Simulation summary

Formula & System & Method & Remark & Change in ionization potential relative to the bare film (from the bulk VBM, averaged over both surfaces) [eV] \\
\hline
substrate-free Hf0.5Zr0.5O2 film with a thickness of 6 cation layers, cut parallel to the (100) plane of the polar Pca21 crystal & polar c axis, layer-by-layer Hf/Zr ordering, 2 adsorbed H2O per face per 26 Å² surface unit cell & one-shot HSE06 on r²SCAN+rVV10 orbitals and geometries & not checked against measurements; sensitive to the arrangement of H & -1.85 \\
a free-standing (100) film of 6 cation layers cut from polar orthorhombic (Pca21) ZrO2 & polar axis c, with 1 HF taken up on each face per 26 Å² cell & one-shot HSE06 on r²SCAN+rVV10 orbitals and geometries & not checked against measurements; sensitive to the arrangement of H & 0.21 \\
unsupported 6-cation-layer slab model of the brookite TiO2 (001) surface & indexed in a 9.2 × 5.4 × 5.1 Å basis, double-sided HCl adsorption, 2 per side per 50 Å² cell & one-shot HSE06 on r²SCAN+rVV10 orbitals and geometries & not checked against measurements; sensitive to the arrangement of H & 0.69 \\
a free-standing (110) film of 6 cation layers cut from tetragonal (P42/nmc) HfO2 & indexed on a 3.6 × 3.6 × 5.2 Å cell, with 2 HCl taken up on each face per 26 Å² cell & one-shot HSE06 on r²SCAN+rVV10 orbitals and geometries & not checked against measurements; it may have no barrier to the lower form; the bare film was held to its symmetry; sensitive to the arrangement of H; only metastable & 0.61 \\
free-standing GeO2 in the rutile structure (P42/mnm, (110) slab, thickness = 4 cation layers) & 2×1 slab, coverage of 2 H2O per 36 Å² on each face & one-shot HSE06 on r²SCAN+rVV10 orbitals and geometries & not checked against measurements; sensitive to the arrangement of H & -1.54 \\
a free-standing (100) film of 6 cation layers cut from body-centred tetragonal (P42/mnm) GaN & indexed on a 5.5 × 5.5 × 3.2 Å cell, 2×1 cell, with 2 H2O taken up on each face per 35 Å² cell & one-shot HSE06 on r²SCAN+rVV10 orbitals and geometries & not checked against measurements; sensitive to the arrangement of H & -1.31 \\
free-standing α-Al2O3(0001) thin film (corundum, R-3c, 8 cation layers) & indexed in a 4.8 × 4.8 × 13.0 Å basis, double-sided H2O adsorption, 2 per side per 20 Å² cell & one-shot HSE06 on r²SCAN+rVV10 orbitals and geometries & not checked against measurements; some molecules are loosely bound and turn easily; sensitive to the arrangement of H & 0.60 \\
a free-standing (110) film of 4 cation layers cut from rutile (P42/mnm) SnO2 & 2×1 cell, with 2 HCl taken up on each face per 43 Å² cell & one-shot HSE06 on r²SCAN+rVV10 orbitals and geometries & not checked against measurements; sensitive to the arrangement of H & -0.15 \\
a free-standing (110) film of 10 cation layers cut from rock salt (Fm-3m) MgO & 2×2 cell, with 5 H2O taken up on each face per 50 Å² cell & one-shot HSE06 on r²SCAN+rVV10 orbitals and geometries & not checked against measurements; some molecules are loosely bound and turn easily; sensitive to the arrangement of H & 0.90 \\